Calculated properties

InAsS3, 2D sheet
functional: HSEsol
ionization potential: 6.3 eV